First-principles data

crystal, space group, case, theory, average volume per atom [Å³/atom]
Hf2Zr5N7, C2/m, C2/m order with 38% unlike pairs, PET-OMat-S (machine-learned potential), 12.0